First-principles data

Crystal  Space group  Case  Functional  Remark  Result
Hg4STe3  P-43m  biaxially strained by -0.75% in the (001) plane  GAM  -  strain energy per atom 0.473 meV atom⁻¹; mean biaxial stress (tension positive) -0.234 GPa
CoMn2NbO6  P1  -  r²SCAN  -  K_0 158 GPa
W3CrB4  Imm2  +1.5% uniaxial strain along [100], other dimensions held  PBEsol  -  density of states within about 0.2 eV of the Fermi energy 0.459 states/eV per atom; strain energy per atom 3.742 meV atom⁻¹; σ_uniaxial (tensile > 0) 8.206 GPa
Ti2SiGeO8  I-4m2  -  TASK  -  calculated min. direct gap 3.434 eV
Ge7Si4C3  R3m  biaxially strained by +0.8% in the (0001) plane  r²SCAN  -  density of states within about 0.4 eV of the Fermi energy 0.069 states/eV per atom; strain energy per atom 1.438 meV atom⁻¹; mean biaxial stress (tension positive) 1.757 GPa
Zr4WMn5  P4/mmm  lattice fixed to that of Ti4WMn5  PBEsol  -  K_0 328 GPa
Al5P4As  R-3m  -  MACE-MPA-0 (machine-learned potential)  -  wavenumber of the lowest-lying optical phonon at the Brillouin zone centre (negative if imaginary) 76.13 cm⁻¹
In4Sn4Bi3Sb  P-43m  -  r²SCAN  -  lattice parameter a 7.368 Å; crystallographic density D_x 6.985 g/cm^3; ⟨d_NN⟩ 3.168 Å
AgZnCdTlS4  Aem2  -  HSE06  -  crystallographic density D_x 5.330 g/cm^3; ⟨d_NN⟩ 2.452 Å; lattice parameter a 8.211 Å; length of lattice vector b 8.165 Å; unit cell dimension c 11.49 Å
Ti2TaMoC3  P-1  biaxially strained by -0.5% in the (010) plane  r²SCAN  -  longest C bond length in the first coordination shell 2.234 Å; out-of-plane strain normal to (010) 0.336 %
InMn2Rh3  P4/mmm  -0.8% axial strain in the [001] direction  LAK  -  average volume per atom 15.7 A^3/atom
Si2PN3  P21  lattice fixed to that of Ge2PN3  revTPSS  -  orientationally averaged effective hole mass (harmonic average) 0.739 mₑ; median energy of optical transitions 5.452 eV
TlPtPO6  P312  -  HSE06  doubtful: it includes the strain energy of another functional's geometry  formation enthalpy -1.16 eV per atom
Hf3Nb3Pt2  Pmm2  -  vdW-DF2  -  average volume per atom 19.7 A^3/atom
MnCo2Ga3  P4/mmm  -  LDA  -  density of states within about 0.2 eV of the Fermi energy 0.452 states/eV per atom; spin polarization around the Fermi energy -16.26 %; highest spin moment of any atom 2.932 Bohr magnetons
V2OH2F2  C2/c  [010], [001] shear strain component = +1.2%  PBEsol  -  highest spin moment of any atom 1.484 Bohr magnetons; strain energy per atom 0.277 meV atom⁻¹; tangential stress 0.692 GPa
Sb2O2Se  Immm  -  MACE-MPA-0 (machine-learned potential)  -  wavenumber of the lowest-lying optical phonon at the Brillouin zone centre (negative if imaginary) -141.2 cm⁻¹
NaTiHfTe4  Cm  lattice fixed to that of NaCrHfTe4  PBEsol  -  calculated electronic band gap 0.00 eV
KSbI4  C2/m  +1.5% equibiaxial strain in (100), other strain components zero  DD-RSH-CAM  -  calculated electronic band gap 2.54 eV
Ruddlesden-Popper barium orthostannate  -  [110], [001] shear strain component = +4.5%  HSE06+BSE  -  589 nm refractive index with excitonic contributions included 2.135
CeLi2In  Fm-3m  -  PBEsol  doubtful  density of states within about 0.2 eV of the Fermi energy 3.555 states/eV per atom
TiWS3Se  P3m1  -  r2SCAN+D3(BJ)  -  second-order elastic constant C33 52.75 GPa; second-order elastic constant C44 10.53 GPa; Poisson's ratio (Hill) 0.255
K2NiCl4  I4/mmm  -  AM05  doubtful  average volume per atom 25.0 A^3/atom
SrO6Br2  C2/c  -  r²SCAN  doubtful: two programs disagree under PBEsol  electron effective mass 1.32 mₑ
Fe7Ni3  C2/m  -1% uniaxial strain along [001]  PBEsol  -  average volume per atom 10.7 A^3/atom
TiHf2TaSi4  Pmmm  -1.5% axial strain in the [100] direction  r²SCAN  -  longest Hf bond length in the first coordination shell 3.052 Å; ⟨ε_⊥⟩ 0.461 %
CsBiSSe  R3m  biaxially strained by -0.8% in the (0001) plane  DD-r2SCANH  -  calculated electronic band gap 2.12 eV
TiSn3S6Se2  C2  -  HSE06  -  calculated electronic band gap 0.94 eV
In4Si3GeO14  R-3m  -  GW (G₀W₀@PBE)  -  calculated electronic band gap 3.45 eV
Mn4Co3Ni  P4/mmm  -  LDA  -  average volume per atom 10.8 A^3/atom
γ''-NbNi3  -  +1% axial strain in the [001] direction  r²SCAN  -  density of states within about 0.2 eV of the Fermi energy 0.393 states/eV per atom; average band velocity magnitude at E_F 4.229 10⁵ m/s; strain energy per atom 0.725 meV atom⁻¹; σ_uniaxial (tensile > 0) 2.142 GPa
Ag2SiTe3  Imm2  -  HSEsol  -  calculated electronic band gap 0.00 eV